{"formula": "rhombohedral AgZn2Al", "sg": "R-3m", "xc": "r2SCAN meta-GGA", "volumetric mass density [g/cm3]": 7.12, "E_hull (compound itself excluded from the hull) [meV/atom]": 38, "cohesive energy [eV per atom]": 2.35, "density of states at the Fermi level [per eV per atom]": 0.26}
{"formula": "HfTe", "sg": "P-6m2", "xc": "r2SCAN meta-GGA", "volumetric mass density [g/cm3]": 10.80, "E_hull (compound itself excluded from the hull) [meV/atom]": 42, "density of states at the Fermi level [per eV per atom]": 0.09}
{"formula": "Mg6Pt3Sn", "sg": "P4/mmm", "xc": "r2SCAN meta-GGA", "volumetric mass density [g/cm3]": 7.88, "E_hull (compound itself excluded from the hull) [meV/atom]": 100, "cohesive energy [eV per atom]": 3.65, "density of states at the Fermi level [per eV per atom]": 0.31}
{"formula": "monoclinic TaNbMoSi6", "sg": "P2/m", "xc": "r2SCAN meta-GGA", "volumetric mass density [g/cm3]": 7.05, "E_hull (compound itself excluded from the hull) [meV/atom]": 65, "cohesive energy [eV per atom]": 5.74, "density of states at the Fermi level [per eV per atom]": 0.26}
{"formula": "triclinic CuOsF6", "sg": "P-1", "xc": "r2SCAN+U", "volumetric mass density [g/cm3]": 6.06, "E_hull (compound itself excluded from the hull) [meV/atom]": 24}
{"formula": "triclinic HoS2", "sg": "P-1", "xc": "r2SCAN meta-GGA", "volumetric mass density [g/cm3]": 5.50, "E_hull (compound itself excluded from the hull) [meV/atom]": 14}
{"formula": "tetragonal Mg6Au3Sn", "sg": "P4/mmm", "xc": "GGA-PBEsol", "volumetric mass density [g/cm3]": 7.35, "E_hull (compound itself excluded from the hull) [meV/atom]": 56, "density of states at the Fermi level [per eV per atom]": 0.32}
{"formula": "rhombohedral Y6Sc7Te14", "sg": "R-3", "xc": "r2SCAN meta-GGA", "volumetric mass density [g/cm3]": 5.76, "E_hull (compound itself excluded from the hull) [meV/atom]": 51, "cohesive energy [eV per atom]": 4.57, "density of states at the Fermi level [per eV per atom]": 0.63}
{"formula": "tetragonal WMo2O6", "sg": "P42nm", "xc": "r2SCAN+U", "volumetric mass density [g/cm3]": 7.46, "E_hull (compound itself excluded from the hull) [meV/atom]": 8, "density of states at the Fermi level [per eV per atom]": 0.01}
{"formula": "tetragonal GdYH2O2", "sg": "P-4m2", "xc": "r2SCAN meta-GGA", "volumetric mass density [g/cm3]": 6.17, "E_hull (compound itself excluded from the hull) [meV/atom]": 1, "cohesive energy [eV per atom]": 5.54}
{"formula": "In2BrCl2", "sg": "P4/mmm", "xc": "r2SCAN+rVV10", "volumetric mass density [g/cm3]": 4.03, "E_hull (compound itself excluded from the hull) [meV/atom]": 134, "cohesive energy [eV per atom]": 2.83, "density of states at the Fermi level [per eV per atom]": 0.17}
{"formula": "hexagonal SiP", "sg": "P63/mmc", "xc": "r2SCAN meta-GGA", "volumetric mass density [g/cm3]": 2.28, "E_hull (compound itself excluded from the hull) [meV/atom]": -54, "cohesive energy [eV per atom]": 4.21, "measured": "SiP (Cmc21): density = 2.4 g/cm³ (powder)"}